formula & space group & theory & bulk modulus B_0 [GPa] \\
\hline
In3ScCu6Lu2O12 & P-31m, no. 162 & r2SCAN+U & 138 \\
Bi7Pt10O24 (bismuth platinum oxide) & P1, no. 1 & r²SCAN & 129 \\
Sc2RuB2 (scandium ruthenium boride) & Cmmm, no. 65 & r²SCAN & 169 \\
Cs2Cd5SnSe8 (cesium cadmium tin selenide) & P-42m, no. 111 & r2SCAN+rVV10 & 33 \\